[rev-vdW-DF2//r2SCAN+rVV10] α-cristobalite SiO2(101) with 4.9 single silanols per nm², reaction O-H* + GeCl4 + MeNH2 → O-GeCl3* + MeNH2·HCl (first ligand exchange), 1.63 nm² cell (remark: not checked against measurements): energy of co-adsorbing both molecules before reaction, negative if bound = -1.33 eV, reaction energy from separated reactants to separated products = -0.42 eV, reaction energy ΔE at the best site sampled, with reactants and products at infinite separation = -0.52 eV, energy change on going from infinitely separated reactants to surface-bound products, before any desorb = -1.74 eV, ΔE_des (gaseous product) = 1.32 eV
[DD-PBE0 on HSE06 geometries] HfO2 [Pca21], C on O's site next to Sc on Hf's site, charge 0, spin 1/2, on the O site with 3 Hf at a mean 2.10 Å, about C1 symmetry, nucleus: Hf with 6 O at 2.08 to 2.31 Å and 1 C at 2.35 Å, 2.35 Å from the atom with the most spin (remark: this charge is never the stable one; the electron may be partly the host's own; the isotropic part lacks core polarization): A_iso(¹⁷⁷Hf) = 98.9 MHz, axial part (A∥ − A_iso)/2 of the ¹⁷⁷Hf hyperfine tensor = 7.58 MHz